DFT results

Formula & Space group & Case & Theory & Remark & Result \\
\hline
pair of scandium atoms replacing gallium at the 180-degree domain wall on (10-10) in wurtzite GaN & - & the zigzag inversion boundary IDB*, charge 0, defect at (0.333, 0.667, 0) and (-0.667, -0.333, 0) of the non-polar parent's cell, one defect per 99 Å² of wall, wall moving held flat & r2SCAN on r2SCAN+rVV10 geometries & not checked against measurements & highest overall climb for the wall to pass the defect (easier direction) 3.527 eV; highest overall climb for the wall to pass the defect (harder direction) 3.527 eV; barrier for the same area of wall without the defect 3.418 eV \\
Rh & Fm-3m & N-O interstitial pair, 108-site supercell, 2.30 Å apart, sharing 1 host neighbour, N beside 4 Rh, O beside 4 Rh & DFT (r2SCAN) & not checked against measurements & binding energy (positive if they attract) -1.064 eV \\
Zr3Hg & Pm-3n & r2SCAN structure & r2SCAN + SOC & - & product ρλ of resistivity and mean free path (constant mean free path) 16.7 ×10⁻¹⁶ Ω m² \\
Si & Fd-3m & (111) cleavage with As replacing Si atoms at the fracture plane, 1.95 As per nm² or 1 per 4 primitive cells of the plane, neutral cell, cut between atomic planes 2.36 Å apart & DFT (r2SCAN) & - & rigid separation energy (at a rigid opening of 0.25 Å) 0.235 J/m²; rigid separation energy (at a rigid opening of 0.45 Å) 0.591 J/m²; rigid separation energy (at a rigid opening of 0.53 Å) 0.744 J/m²; rigid separation energy (at a rigid opening of 0.65 Å) 0.972 J/m²; rigid separation energy (at a rigid opening of 0.9 Å) 1.407 J/m²; rigid separation energy (at a rigid opening of 1.4 Å) 2.110 J/m² \\
Σ75 (7-51)[11-2] symmetric tilt grain boundary in rock-salt HfN & - & - & DFT-PBEsol & not checked against measurements & grain boundary energy 2.224 J/m² \\
the gas-phase dissociative ionization e⁻ + FeCl → Fe + Cl⁺ + 2 e⁻ & - & - & B2GP-PLYP-D3(BJ)//ωB97X-D3(BJ) & not checked against measurements; a ground state's spin is unsure & thermochemical threshold energy at 0 K 16.28 eV \\
monoclinic (P21/c) ZrO2 with Ge on 6.25% of the cation sites & - & clamped to the polar phase's (001) plane at +2% biaxial strain, in its own lowest orientation, one quasi-random Zr30Ge2O64 cell & DFT (r2SCAN) & not checked against measurements & shortest edge of the pseudocubic cell 5.130 Å; middle edge of the pseudocubic cell 5.154 Å; longest edge of the pseudocubic cell 5.425 Å \\
chlorine-terminated (100) surface of Si0.5Ge0.5 in the 2×1 reconstruction, each dimer atom singly capped, following adsorption of 6.5 oxygen atoms per square nanometer & - & removal of one surface atom as GeCl(g), 1.23 nm² cell & r2SCAN+rVV10 & not checked against measurements; a rebuilt layer, which a real surface needn't reach; an upper bound; one random arrangement of the alloy & removal energy (at the easiest site found, with any ligands taken from the surface) 2.31 eV \\